formula; system; theory; remark; change in adsorption energy from the clean surface (positive if weaker) [eV]
NH₂NH_ad on the ruthenium (101̄5) facet already bearing Cp ligands at a surface density of 1.8 nm⁻²; lateral cell area: 1.69 nm²; optB88-vdW//rev-vdW-DF2; "the same calculation in rev-vdW-DF2 missed its lab check on clean surfaces; the clean surface was searched harder than the layer; the clean surface's cell may differ in width"; 0.26
IrCl(CO)3 adsorbed on Ir(111) precovered with 7.8 O per nm²; 1.03 nm² cell; RPBE//rev-vdW-DF2; "the same calculation in rev-vdW-DF2 missed its lab check on clean surfaces; it may split as it lands"; 1.50